When the (010) surface of PtPd5GeSi2 [Amm2] (5.6 Å film) is calculated with r²SCAN, the surface energy σ is 1.57 J/m².
We ran SevenNet-0 (machine-learned potential) on the (100) surface of Sr2IrCuO6 [I4/m] (8.0 Å film) (remark: not the ground state) and found that its surface energy σ is 0.69 J/m².
We ran BEEF-vdW on the (010) face of monoclinic Rb2CaZn2Se4 [C2/m] (6.2 Å film) (remark: doubtful: it includes the strain energy of another functional's geometry) and found that its surface energy σ is 0.54 J/m².
When the (010) face of orthorhombic Li3BrI2 [Imm2] (13.1 Å film) is calculated with optB86b-vdW (remark: doubtful: it includes the strain energy of another functional's geometry), the surface energy σ is 0.25 J/m².
When the (010) face of monoclinic SrLaGa2 [P21/m] (4.3 Å film) is calculated with r²SCAN+SOC (remark: doubtful: it includes the strain energy of another functional's geometry), the surface energy σ is 0.85 J/m².
We ran r²SCAN on the (10-10) face of hexagonal CeSn [P63/mmc] (7.5 Å film) and found that its surface energy σ is 0.71 J/m².
We ran r²SCAN on the (010) surface of MgCdZn3Te5 [Cm] (8.8 Å film) and found that its surface energy σ is 0.30 J/m².
We ran HISS on the (110) surface of Ta3Ag2 [I4/mmm] (4.7 Å film) (remark: doubtful: it includes the strain energy of another functional's geometry) and found that its surface energy σ is 2.00 J/m².
When the (11-20) face of hexagonal HfZr2TiN4 [P-6m2] (7.7 Å film) is calculated with PBEsol, the surface energy σ is 2.77 J/m².
We ran PET-OMat-S+D3(BJ) (machine-learned potential) on the (100) face of tetragonal GaAl4N5 [I-4] (13.9 Å film) and found that its surface energy σ is 4.35 J/m².
When the (001) face of orthorhombic ScPdSi [Pnma] (11.2 Å film) is calculated with PBEsol, the surface energy σ is 1.98 J/m².
We ran GAM on the (001) face of orthorhombic PuSi (plutonium monosilicide) [Pnma] (5.6 Å film) (remark: doubtful: it includes the strain energy of another functional's geometry) and found that its surface energy σ is 1.09 J/m².
When the (10-10) surface of BaNi2Ge [P63/mmc] (10.7 Å film) is calculated with r²SCAN, the surface energy σ is 1.25 J/m².
When the (0001) surface of Mg3La [P63/mmc] (7.9 Å film) is calculated with PBEsol, the surface energy σ is 0.81 J/m².
When the (010) face of orthorhombic Zr3TiO8 [Cmmm] (10.2 Å film) is calculated with rigid-ion Morse (force field), the surface energy σ is 2.08 J/m².
We ran PBEsol on the (100) face of tetragonal MoNi8 [I4/mmm] (11.2 Å film) (remark: doubtful: the cells may be in different spin or electronic states, so their differences needn't come from the stated change) and found that its surface energy σ is 2.77 J/m².
When the (100) face of tetragonal LiMgBN2 [I-4m2] (3.8 Å film) is calculated with PBEsol, the surface energy σ is 0.69 J/m².
When the (100) face of tetragonal YNbAsO [P4/nmm] (5.9 Å film) is calculated with SevenNet-0 (machine-learned potential), the surface energy σ is 1.11 J/m².
When the (110) face of tetragonal Mg8Bi [I4/mmm] (13.7 Å film) is calculated with optB86b-vdW (remark: doubtful: it includes the strain energy of another functional's geometry), the surface energy σ is 0.82 J/m².
We ran SCAN on the (111) face of antifluorite dimagnesium carbide (18.8 Å film) (remark: doubtful: it includes the strain energy of another functional's geometry) and found that its surface energy σ is 1.00 J/m².
When the (100) face of orthorhombic BaSrSi [Pnma] (8.4 Å film) is calculated with BLYP, the surface energy σ is 0.35 J/m².
We ran PBEsol on the (100) face of tetragonal AgBiSTe [P4/nmm] (11.7 Å film) and found that its surface energy σ is 0.28 J/m².
When the (100) face of monoclinic LiBaGaP2 [C2/m] (21.6 Å film) is calculated with PET-OMAD-S+D3(BJ) (machine-learned potential), the surface energy σ is 1.24 J/m².
When the (110) face of cubic CrIrGa2 [Fm-3m] (10.7 Å film) is calculated with r²SCAN (remark: doubtful: it includes the strain energy of another functional's geometry), the surface energy σ is 1.08 J/m².